Crystal, Space group, Case, Method, Remark, Result
CsCl-type CoAl, -, "(110) face, 9.9 Å thick layer", DFT (PBEsol), -, density of states within about 0.2 eV of the Fermi energy 0.565 states/eV per atom
Li3 Mg2, -, "(110) film, ~9 Å thick", DFT (PBE), -, density of states within about 0.2 eV of the Fermi energy 0.553 states/eV per atom
B4 Ta3, "Immm, no. 71", "(010) face, 6.5 Å thick layer", DFT (PBEsol), -, density of states within about 0.2 eV of the Fermi energy 0.513 states/eV per atom
1T-TiSSe, "P3m1, no. 156", "sheet, thickness of 4 layers", DFT-LDA, -, density of states within about 0.2 eV of the Fermi energy 0.263 states/eV per atom
L11 CoPt, -, "(11-20) face, 6.7 Å thick layer", DFT-LDA, -, density of states within about 0.2 eV of the Fermi energy 1.381 states/eV per atom; spin polarization near EF -62.86 %; largest local spin magnetic moment μ_spin 1.966 μ_B
Ni3 Pd2, -, "(100) film, ~7 Å thick ({211} of the parent cubic lattice)", WC, -, density of states within about 0.2 eV of the Fermi energy 1.648 states/eV per atom; spin polarization near EF -78.59 %; largest local spin magnetic moment μ_spin 0.857 μ_B
HfTa3, Cmmm, -, DFT (PBE), -, density of states within about 0.2 eV of the Fermi energy 1.475 states/eV per atom
Ag1 Lu1 Os1 Y1, "F-43m, no. 216", "(110) face, 4.8 Å thick layer", DFT (PBEsol), -, density of states within about 0.2 eV of the Fermi energy 0.588 states/eV per atom
L12 Zr3Al, -, "(111) face, 5.1 Å thick layer", DFT-LDA, -, density of states within about 0.2 eV of the Fermi energy 1.996 states/eV per atom
Al4 Cu1 Pt1, "P4/mmm, no. 123", "(101) face, 13.4 Å thick layer", DFT (PBE), -, density of states within about 0.2 eV of the Fermi energy 0.397 states/eV per atom
2H-Ag, -, -, SCC-DFTB (tight binding), -, density of states within about 0.2 eV of the Fermi energy 0.351 states/eV per atom; average Fermi velocity 11.26 10⁵ m/s
Cu, Fm-3m, "(311) surface, 14.0 Å film", DFT (PBE), -, density of states within about 0.2 eV of the Fermi energy 0.286 states/eV per atom
Fe3Ni2, -, "(0001) film, about 8 Å thick ({111} on the underlying cubic axes)", DFT (PBEsol), -, density of states within about 0.2 eV of the Fermi energy 1.398 states/eV per atom; spin polarization near EF -67.62 %; largest local spin magnetic moment μ_spin 3.030 μ_B
MnP-type PtSi, -, -, r2SCAN+rVV10, -, density of states within about 0.2 eV of the Fermi energy 0.229 states/eV per atom
AuInSeTe, R3m, -, DFT (PBE), doubtful, density of states within about 0.2 eV of the Fermi energy 0.234 states/eV per atom; average Fermi velocity 4.270 10⁵ m/s
Lu, P63/mmc, "(0001) surface, 10.7 Å film", PBEsol+SOC, -, density of states within about 0.2 eV of the Fermi energy 2.062 states/eV per atom
Hf1 S2 Ta1 Te2, "P2/m, no. 10", "sheet, thickness of 2 layers", DFT-LDA, -, density of states within about 0.2 eV of the Fermi energy 0.512 states/eV per atom
body-centered cubic Sr, -, "(110) face, 9.9 Å thick layer", PW91, doubtful, density of states within about 0.2 eV of the Fermi energy 1.113 states/eV per atom
W2Mo, I4/mmm, "(001) surface, 4.7 Å film", WC, -, density of states within about 0.2 eV of the Fermi energy 1.999 states/eV per atom
Al4 Co3, "C2/m, no. 12", -, DFT (PBEsol), -, density of states within about 0.2 eV of the Fermi energy 0.889 states/eV per atom
EuGe2-type CaSi2, P-3m1, "(11-20) surface, 9.7 Å film", DFT (PBE), -, density of states within about 0.2 eV of the Fermi energy 0.257 states/eV per atom
rutile VO2, P42/mnm, "(001) surface, 7.0 Å film", DFT (PBEsol), -, density of states within about 0.2 eV of the Fermi energy 0.473 states/eV per atom; spin polarization near EF 81.02 %; largest local spin magnetic moment μ_spin 0.913 μ_B
NiSi, -, "(100) film, about 10 Å thick", DFT-LDA, -, density of states within about 0.2 eV of the Fermi energy 0.427 states/eV per atom
B1 InP, -, -, DFT (PBE), -, density of states within about 0.2 eV of the Fermi energy 0.548 states/eV per atom; average Fermi velocity 7.143 10⁵ m/s